La2PdCuGe2 [P-6m2] by HSE06 => lowest Γ-point phonon frequency excluding acoustic modes (imaginary reported as negative) 37.88 cm-1
tetragonal Ca2SeF2 [I4/mmm] by PBEsol+D4+SOC => lowest Γ-point phonon frequency excluding acoustic modes (imaginary reported as negative) 99.92 cm-1
trigonal Sr2CN2F2 [P-3m1], +0.5% uniaxial strain along [1-100] by HSE06+BSE => E_b (lowest direct exciton) 1.335 eV, BSE refractive index at 589 nm 1.676
monoclinic ordered Cs2PtSTe0.5Se0.5 [Cm], at 4 GPa by HSE06 => calculated bandgap 2.07 eV